Computed values

Q: What does r²SCAN+rVV10 give for an inhibitor layer of (dimethylamino)trimethylsilane (bound by SiMe3(NMe2) + H* → SiC3H9* + C2H7N) on Si(100)-(2×1):OH,H (one pair per dimer, OH confined to one side of the dimer row) (in-plane cell area 1.18 nm², areal density of 0.8 molecules/nm²)?
A: The energy of the highest occupied electronic state of the slab with respect to the vacuum level is -4.78 eV and the vacuum-referenced conduction band minimum (CBM) of the slab is -3.24 eV.

Q: What does r²SCAN+rVV10 give for the reaction O-H* + SiH2I2 → O-SiHI2* + H2 (first ligand exchange) on OH-terminated amorphous SiO<sub>2</sub> (4.1 OH nm⁻²) (simulation cell of area 1.45 nm²) (remark: one patch of a glass that a learned potential made)?
A: The energy of the slab's highest occupied state with respect to vacuum prior to reaction is -8.14 eV, the energy of the slab's lowest unoccupied state relative to the vacuum level before reaction is -1.94 eV and the surface-normal dipole of the simulation cell at the TS minus that of the surface before reaction (positive outwards) is -0.29 e Å.

Q: What does r²SCAN+rVV10 give for the reaction NH2* + aniline → NHPh* + NH3 (surface group's replacement) on amorphous Si3N4 with 4.3 NH2 and 4.3 NH per nm² (1.16 nm² cell) (remark: its edge-sharing tetrahedra may be unusually reactive; one patch of a glass that a learned potential made)?
A: The vacuum-aligned highest occupied eigenvalue of the slab in the final state without any gas-phase product is -4.91 eV, the E<sub>LUMO</sub> of the reacted slab vs. vacuum (any gas-phase product removed) is -1.09 eV and the outward dipole of the supercell after the reaction and removal of any gaseous by-product, minus that of the pre-reaction surface is -0.26 e Å.

Task: estimate the r²SCAN+rVV10 result for the etch step Br2(g) → Br (on 1 Ga) + Br (on 1 N) (Br2 breaking its Br-Br bond) on bare GaN(10-10) (0.99 nm² cell).
Answer: energy of the highest occupied state of the initial slab, referenced to vacuum -5.88 eV, slab LUMO energy vs. vacuum before the reaction step -3.96 eV and out-of-plane dipole change per cell at the transition state (relative to the surface before reaction, positive outwards) -0.30 e Å

Task: estimate the r²SCAN+rVV10 result for an inhibitor layer of butanethiol (bound by BuSH + NH2* → C4H9S* + NH3) on aminated monoclinic HfO2(001), with 3.8 bridging NH2 and 3.8 bridging OH per nm² (1.06 nm² cell, 0.9 molecules per nm²) (remark: the slab has a lower form).
Answer: energy of the highest occupied electronic state of the slab with respect to the vacuum level -5.74 eV and vacuum-referenced conduction band minimum (CBM) of the slab -2.08 eV

Task: estimate the HSE06//r²SCAN+rVV10 result for hydroxylated α-Al<sub>2</sub>O<sub>3</sub>(0001) with 15.3 × 10¹⁴ bridging OH cm⁻², after replacing 15.3 × 10¹⁴ OH cm⁻² by F (cell area 1.37 nm²).
Answer: valence band edge of the slab, referenced to the vacuum level -9.91 eV and lowest unoccupied state of the slab, referenced to the vacuum level -3.60 eV

Q: What does r²SCAN+rVV10 give for adsorbate-free amorphous InGaZnO<sub>4</sub> (cell area 1.16 nm²) (remark: one patch of a glass that a learned potential made)?
A: The valence band edge of the slab, referenced to the vacuum level is -7.22 eV and the lowest unoccupied state of the slab, referenced to the vacuum level is -5.30 eV.

Q: What does HSE06//r²SCAN+rVV10 give for initially bare wurtzite ZnO(10-10), after replacing 1.5 O per nm² by 2 Br each (1.34 nm² cell)?
A: The valence band edge of the slab, referenced to the vacuum level is -7.28 eV and the lowest unoccupied state of the slab, referenced to the vacuum level is -4.66 eV.

Task: estimate the r²SCAN+rVV10 result for the etch step (*Ge)(*GeH)2GeH + MeOH(g) → (*Ge)(*GeH)2Ge(OCH3) + H2(g) (MeOH replacing H) on H/Ge(110) at a coverage of one H on every top-layer Ge atom (in-plane cell area of 1.36 nm²) (remark: its k-points omit Γ, so the gap may be too wide).
Answer: energy of the highest occupied state of the initial slab, referenced to vacuum -4.97 eV, slab LUMO energy vs. vacuum before the reaction step -2.84 eV and vacuum-aligned highest occupied level of the product slab, free of gaseous products -4.85 eV

Q: What does HSE06//r²SCAN+rVV10 give for H/ML-MoS<sub>2</sub> at 5.7 H per nm² (cell area 1.40 nm²) (remark: this coverage is unstable against its neighbours, or a lower structure was missed)?
A: The valence band edge of the slab, referenced to the vacuum level is -4.47 eV and the lowest unoccupied state of the slab, referenced to the vacuum level is -3.81 eV.

Task: estimate the r²SCAN+rVV10 result for the reaction Te (adatom) + Ge (top layer) → Te (top layer) + Ge (adatom) (incorporation of an adatom) on clean Si(001)-2×1, with its top layer of Ge (simulation cell of area 2.36 nm²) (remark: its k-points omit Γ, so the gap may be too wide).
Answer: highest occupied level of the slab (with Te as an adatom, relative to vacuum) -5.32 eV and lowest unoccupied level of the slab (with Te as an adatom, relative to vacuum) -4.50 eV

Q: What does r²SCAN+rVV10 give for the etch step F2(g) → F (on a further Si) + F (on the site's own Si and its neighbour Ge), with the surface's Si-Ge parted (the first reaction of F2 near the Si-Si back bond of (*Ge)(*GeF)(*Si)SiF) on (2×1)-reconstructed Si<sub>0.5</sub>Ge<sub>0.5</sub>(100) surface with each dimer atom terminated by one fluorine atom (at a site with one Si that starts bonded to F at 1.59, Si at 2.35, Ge at 2.39 and Ge at 2.47 Å, 1.22 nm² cell) (remark: its k-points omit Γ, so the gap may be too wide; one random arrangement of the alloy)?
A: The energy of the highest occupied state of the initial slab, referenced to vacuum is -7.05 eV and the slab LUMO energy vs. vacuum before the reaction step is -5.64 eV.

Q: What does r²SCAN+rVV10 give for the etch step (*NH)2(*O)Si(OH) + HF(g) + NH3(g) → (*NH)2(*O)SiF + H2O(g) + NH3(g) (HF replacing OH, with NH3 as the proton's relay) on amorphous Si2N2O with 1.7 NH2, 3.4 OH and 3.4 NH per nm² (at the Si that starts bonded to O at 1.62, O at 1.66, N at 1.70 and N at 1.73 Å, whose 1.62 Å bond breaks, 1.18 nm² cell) (remark: one patch of a glass that a learned potential made; one site of one small amorphous model; the surface is metastable, as it has a lower form)?
A: The energy of the highest occupied state of the initial slab, referenced to vacuum is -5.58 eV and the slab LUMO energy vs. vacuum before the reaction step is -1.15 eV.